First-principles data

According to HSE06 on r2SCAN geometries, substitutional Ge on the Si site at a perfect 60° dislocation in silicon [Fd-3m] (Burgers vector 1/2⟨110⟩, line along ⟨110⟩, glide plane (111), core structure: glide set, with a 5/7 ring and its core atoms paired along the line, one defect per 15.4 Å of line) (remark: the same calculation in r2SCAN missed its lab check) has a binding energy to the dislocation (positive if they attract, charge 0) of 0.17 eV.